Calculated properties

Within PBEsol + a wind-force scattering model, the jump of one solute Mo atom into a neighboring Ru vacancy in Ru (space group P63/mmc) (2.64 Å jump with fractional vector 0.33, 0.67, 0.5) (remark: the same calculation in r2SCAN missed its lab check; its sign is often wrong in transition metals) is found to have an electromigration wind-force coefficient K, Z*$_{wind}$ × ρ, with j parallel to the jump vector (negative = force in the direction of electron flow) of 146 uOhm cm.
The (Cu$_\text{i}$ + C$_\text{Si}$) complex in α-quartz silicon(IV) oxide (charge +2, spin 1/2, about C1 symmetry, nucleus: Si with 4 O at 1.59 to 1.68 Å and 1 Cu at 2.61 Å, 2.61 Å from the atom with the most spin) was studied in HSE (remark: the isotropic part lacks core polarization), where its ²⁹Si principal hyperfine coupling constant (smallest in magnitude) equals 6.45 MHz, its intermediate-magnitude principal value of the ²⁹Si hyperfine tensor equals 7.92 MHz and its largest-magnitude principal value of the ²⁹Si hyperfine tensor equals 8.93 MHz.
An In atom (bonded to 5 O; to 6 O without the defect; 3.84 Å from the defect) at interstitial H (charge -1; as H on metal; nearest metals Ga at 1.5 Å, Ga at 2.5 Å, Zn at 2.8 Å, Ga at 3.3 Å and Ga at 3.4 Å) in amorphous InGaZnO4 of low density (5.53 g/cm³) was studied in LAK on r²SCAN geometries (remark: such values missed their lab check, which had only other elements; a learned potential made the glass; usually not the lowest form at this charge; includes a lasting rearrangement of the glass), where its ¹¹⁵In NQCC (C_Q) equals 291 MHz.
the reaction Ir(C2H4)* → Ir* + C2H4* on Ir(111) precovered with 3.9 I per nm² (1.03 nm² cell) was studied in optB88-vdW//rev-vdW-DF2 (remark: this method puts whole depositions too far uphill), where its ΔE of reaction with adsorbates at infinite separation equals 0.48 eV.
Within HSE06 on r²SCAN geometries, SiGe:Tl (F-43m, [Tl] = 1.5×10²¹ cm⁻³, 6.25% of the Si sublattice) (ordered alloy, neutral dopants in a periodic supercell, undoped r2SCAN lattice parameters, without SOC) (remark: not checked against measurements; the mass is rough, as the band is strongly mixed) is found to have a band velocity at the Fermi surface normalized to the undoped band's (corrected for the dopant array's band folding) of 0.98.
Within HSE06 on r²SCAN geometries, heavily doped InGaZnO$_4$ (R3m) in which 3.1×10²¹ strontium atoms per cm³ replace 25% of the zinc atoms (ordered uncharged dopants in a crystal with separate gallium and zinc layers, r2SCAN-optimized lattice of the undoped material, spin-orbit effects ignored) (remark: not checked against measurements) is found to have a change in VBM energy due to doping, with the host atom cores as reference of -0.235 eV, a remaining spectral weight at the top of the valence band of 65 %, a percentage contribution of strontium to the valence band maximum (VBM) of 1.6 %, a CBM shift upon doping, with host-core alignment of 0.157 eV, a retained spectral weight at the conduction band minimum (CBM) of 91 % and a Sr-projected weight of the conduction-band edge of 1.2 %.
anion-substituted WZ Al$_{0.75}$Sc$_{0.25}$N ([P] = 8.33% of anions) (relaxed lattice parameters and positions (zero stress), one Al$_{36}$Sc$_{12}$P$_4$N$_{44}$ SQS, no configurational averaging) was studied in GGA-PBEsol, where its basal-plane static dielectric constant at fixed strain equals 10.78 and its ε$_∥$(0) for E ∥ c at fixed strain equals 15.46.
Within ωB97M-V//ωB97X-D3(BJ), the gas-phase dissociation ReO(OMe)⁺ → ReO⁺ + OCH3 (remark: not checked against measurements; a ground state's spin is unsure) is found to have a dissociation energy D_0 of 5.02 eV.
Within PBE0-D3(BJ)//ωB97X-D3(BJ), the gas-phase dissociative ionization e⁻ + Rh(MeCp)(C4H6) → Rh(C4H6) + MeCp⁺ + 2 e⁻ (ligand: butadiene) (remark: not checked against measurements; a ground state's spin is unsure) is found to have a thermochemical onset at 0 K of 12.19 eV.
Within B2GP-PLYP-D3(BJ)//ωB97X-D3(BJ), the gas-phase dissociation TiCl2(NMe2)2 → TiCl2(NMe2) + NMe2 (remark: not checked against measurements) is found to have a BDE(0 K) of 3.43 eV.
Within r²SCAN+rVV10//rev-vdW-DF2, SiCl$_3$* dissociation to SiCl$_2$* and Cl* on NiSi(010) with mixed Ni/Si termination (indexed with b < a < c) (remark: not checked against measurements) is found to have a ΔE of reaction with adsorbates at infinite separation of -0.87 eV.
Within r²SCAN with HSE06 band edges, La$_\text{Si}$ in beta-trisilicon tetranitride (space group P6$_3$/m, no. 176) (μ$_i$ = μ$_i$(pure element) for every species) (remark: not converged with the cell's size; not checked against measurements) is found to have an energy of defect formation with the Fermi level at the gap centre of 3.44 eV and a ground-state defect charge for E$_F$ − E$_V$ = E$_g$/2 of -1 e.